Simulation summary

We ran DFT (r2SCAN) on NaZnSO₄F (C2/c) and found that its cell parameter a is 6.638 Å, its cell parameter along the b axis is 8.617 Å and its c-axis lattice parameter is 7.083 Å.
We ran HISS on a (110)-oriented surface of Ta-Mn-Al compound TaMn₄Al₃ (P4/mmm) (4.2 Å film) and found that its magnetization M is 1.70 μB/atom.
We ran DFT (LDA) on a (010)-oriented surface of Au₃O₄ (gold oxide) (P2₁/c) (13.6 Å film) and found that its E_vac − EF is 6.83 eV.
We ran MACE-MPA-0 (machine-learned potential) on Sn substituting for In in Mg5Zn2In (Fmmm) (1 in 4) (remark: doubtful) and found that its ΔE_sub is -0.26 eV.
When the (10-10) surface of MnNi3Ga2 (P-3m1) (10.5 Å film) is calculated with DFT (LDA) (remark: doubtful: it includes the strain energy of another functional's geometry), the specific surface energy is 2.31 J/m2.
We ran hybrid DFT (HSE06) on a (010)-oriented surface of Li₂TaO₃ (lithium tantalum oxide) (C2/m) (13.2 Å film) and found that its specific surface energy is 1.81 J/m2.
We ran hybrid DFT (HSE06) on a neutral C vacancy defect (next to 3 Mo, 2 Nb and 1 Ti) in TiMo₂NbC₄ (titanium molybdenum niobium carbide) (P1̄) (32-atom cell) and found that its electronic DOS in a window of about ±0.4 eV centered on the Fermi energy is 0.219 states/eV per atom.
We ran HSE06+D3(BJ) on substitutional Mo on the W site (next to 2 S and 4 Se) in W₃ReSSe₇ (P1) (1 in 6) (remark: doubtful: the cells may differ in a second way, such as a distortion that only some of them made, so their differences needn't come from the stated change) and found that its ΔE_sub is -0.50 eV.
When Mg substituting for In in SrScPt2In (I-4m2) (1 in 5) is calculated with BLYP, the electronic DOS in a window of about ±0.4 eV centered on the Fermi energy is 0.666 states/eV per atom.
We ran r2SCAN+D4 on substitutional Se on the P site (site 2 of 3) in In₆P₃AsSb₂ (Pm) (1 in 6) (remark: doubtful: it includes the strain energy of another functional's geometry) and found that its ΔE_sub is -0.14 eV.
We ran DFT (r2SCAN) on the (110) surface of RbAg3Te2 (C2/m) (13.0 Å film) and found that its calculated lowest direct bandgap is 1.164 eV.
We ran DFT-PBEsol on Si substituting for Ge in Na2Ga2GeS6 (Fdd2) (1 in 4) and found that its ΔE_sub is -1.04 eV.
We ran MACE-MPA-0 (machine-learned potential) on substitutional vanadium on the Ta site (12-fold site) in Ta₃B₄ (tantalum boride) (Immm) (1 in 15) and found that its ΔE_sub is 0.26 eV.
When a 2D sheet of SnPtO₄ (tin platinum oxide) (C2/m) (3 layers) is calculated with DFT (LDA), the electron affinity (EA) is 5.67 eV.
When substitutional Cd on the Ti site in Ti-Ag compound Ti₂Ag (I4/mmm) (1 in 18) is calculated with optPBE-vdW, the electronic DOS in a window of about ±0.4 eV centered on the Fermi energy is 0.847 states/eV per atom.
When substitutional Nb on the Mo site (site 2 of 4) in ordered W₀.₃₇₅Mo₀.₆₂₅ (P4mm) (1 in 20) is calculated with DFT (r2SCAN), the ΔE_sub is -0.33 eV.
When a (100)-oriented surface of Pd-Sn compound Pd₄Sn (Fdd2) (9.6 Å film) is calculated with DFT-PBEsol (remark: doubtful: the cells may differ in a second way, such as a distortion that only some of them made, so their differences needn't come from the stated change), the specific surface energy is 1.18 J/m2.
We ran DFT (r2SCAN) on the (110) surface of Au2GaSb (I-42d) (11.2 Å film) and found that its electronic DOS in a window of about ±0.2 eV centered on the Fermi energy is 0.372 states/eV per atom.
When substitutional Ru on the Co site in Pu-Co compound PuCo₂ (Fd3̄m) (25% Ru) is calculated with DFT (LDA) (remark: doubtful), the electronic DOS in a window of about ±0.4 eV centered on the Fermi energy is 2.327 states/eV per atom, the spin polarisation in the vicinity of the Fermi level is 64.01 %, the cell spin magnetic moment is 7.006 μ_B and the largest atomic spin magnetic moment is 4.586 μ_B.
We ran r2SCAN+D3(BJ) on Ta₅Te₂ (tantalum telluride) (I4/mmm) and found that its cell parameter a is 3.436 Å, its c-axis lattice parameter is 24.79 Å, its mass density is 13.16 g/cm^3, its mean NN distance is 2.870 Å and its average interlayer spacing is 12.39 Å.
We ran SevenNet-l3i5 (machine-learned potential) on InAsS₃ (Immm) and found that its E_f is -0.03 eV/atom.
When a (100)-oriented surface of Sr-Co-Ga compound SrCo₂Ga₂ (I4/mmm) (4.1 Å film) is calculated with hybrid DFT (HSE06), the calculated electronic band gap is 0.00 eV.
When a neutral Ca-on-Ir antisite in CaMg4Ir (Pmma) (24-atom cell) is calculated with DFT-PBEsol, the electronic DOS in a window of about ±0.4 eV centered on the Fermi energy is 0.579 states/eV per atom.
We ran r2SCAN+D3(BJ) on Sn substituting for N in AgNCO (P21/m) (1 in 8) and found that its mean dopant–nearest-neighbour distance is 2.211 Å and its change in average atomic volume is 10.61 %.